First-principles data

When InGeSi in P-3m1 is calculated with r²SCAN, the theoretical density is 5.05 g cm⁻³, the energy of cohesion is 3.64 eV atom⁻¹ and the total DOS at the Fermi energy is 0.14 per eV per atom.

When rubidium lead trichloride in P4/nmm, No. 129 is calculated with r2SCAN+rVV10, the theoretical density is 4.57 g cm⁻³, the energy above the convex hull of competing phases is 109 meV/atom and the energy of cohesion is 3.28 eV atom⁻¹.